{"formula": "α-quartz SiO2(0001) with 9.7 geminal silanols per nm²", "case": "etch step (*O)2SiF2 + MeOH(g) → (*O)SiF2(OCH3) + *OH (MeOH breaking the Si-O back bond), 1.44 nm² cell", "xc": "r²SCAN+rVV10", "remark": "charges from the smooth valence density", "Bader charge of the reacting Si atom at the transition state [e]": 3.27, "Bader charge of the reacting H atom at the transition state [e]": 0.66}